First-principles data

According to GGA-PBEsol, a Cd_{Ga} center in In₂GaAlO₆ [R3] (1 in 4) has an a-axis length of 5.253 Å, a cell length c of 13.79 Å, an average distance from the dopant site to its 6 nearest neighbors of 2.224 Å and a volume change per atom of 3.168 %.
According to GGA-PBEsol, Ge₅SiN₈ [I4̄] has an a-axis length of 6.770 Å and a cell length c of 6.712 Å.
According to rev-vdW-DF2, Pt₂SSe₃ [Pm] has an a-axis length of 4.962 Å, a b-axis lattice constant of 3.734 Å, a cell length c of 6.465 Å, a density of 9.138 g/cm^3, a mean nearest-neighbour distance of 2.478 Å and an interaxial angle β in the conventional cell of 90.19 deg.
At the GGA-PBEsol level, PtCuO2 [Pmna] shows an a-axis length of 5.226 Å, a b-axis lattice constant of 4.224 Å, a cell length c of 4.237 Å, a density of 10.32 g/cm^3, a mean nearest-neighbour distance of 1.973 Å and a minimum atomic pair distance r_min of 1.960 Å.
At the GGA-PBE level, Zn₄Te₃S [P4̄3m] shows an a-axis length of 6.002 Å.
In the lab, VB (Cmcm) shows a density of 5.6 g/cm³. According to GGA-PBE, vanadium monoboride (VB) [Fm3̄m] has an a-axis length of 4.283 Å, a density of 5.220 g/cm^3, a mean nearest-neighbour distance of 2.142 Å and a minimum atomic pair distance r_min of 2.142 Å.
At the r²SCAN level, RuCoAl₂ [R3̄m] shows an a-axis length of 4.113 Å and a cell length c of 20.21 Å.
According to DFT-LDA, an In_{Si} center in willemite-II silicon nitride [I4̄3d] (1 in 12) has an a-axis length of 6.522 Å, an average distance from the dopant site to its 4 nearest neighbors of 2.051 Å and a volume change per atom of 4.514 %.
According to GGA-PBE, O substituting for H (next to 1 Si) in ZnSiH6 [Imma] (1 in 24) has an a-axis length of 6.338 Å, a b-axis lattice constant of 6.403 Å, a cell length c of 9.402 Å, a mean dopant–nearest-neighbour distance of 1.631 Å and a volume change per atom of -0.115 %.
At the GGA-PBE level, TiIrO₄ [Cmmm] shows an a-axis length of 6.484 Å, a b-axis lattice constant of 6.532 Å, a cell length c of 3.091 Å, a density of 7.713 g/cm^3, a mean nearest-neighbour distance of 1.991 Å and a minimum atomic pair distance r_min of 1.986 Å.
At the GGA-PBEsol level, TiHfCN [R3m] shows an a-axis length of 3.126 Å, a cell length c of 15.24 Å, a density of 9.746 g/cm^3, a mean nearest-neighbour distance of 2.186 Å and a minimum atomic pair distance r_min of 2.159 Å.
According to GGA-PBE, a Ge_{As} center in Ga₄AsBi₃ [Amm2] (1 in 4) has an a-axis length of 4.417 Å, a b-axis lattice constant of 8.874 Å, a cell length c of 12.60 Å, an average distance from the dopant site to its 4 nearest neighbors of 2.541 Å and a volume change per atom of -0.358 %.
At the GGA-PBEsol level, a Cd_{Ga} center in luzonite AlGa₃As₄ (1 in 12) shows an a-axis length of 5.707 Å, an average distance from the dopant site to its 4 nearest neighbors of 2.574 Å and a volume change per atom of 0.986 %.
According to GGA-PBE, Ge substituting for Si (next to 2 Si, 4 Ti and 3 Zr) in ZrTiSi2 [Pmn21] (1 in 16) has an a-axis length of 3.734 Å, a b-axis lattice constant of 6.780 Å, a cell length c of 5.191 Å, an average distance from the dopant site to its 9 nearest neighbors of 2.691 Å and a volume change per atom of 0.463 %.
According to GGA-PBEsol, BeZn₃S₃Se [P3m1] has an a-axis length of 3.739 Å, a cell length c of 12.37 Å, a density of 4.216 g/cm^3, a mean nearest-neighbour distance of 2.277 Å and a minimum atomic pair distance r_min of 2.228 Å.
At the DFT-LDA level, Cd substituting for Al in IrCu6Al [R-3m] (1 in 4) shows an a-axis length of 4.061 Å, a cell length c of 20.02 Å, an average distance from the dopant site to its 8 nearest neighbors of 2.552 Å and a volume change per atom of 1.303 %.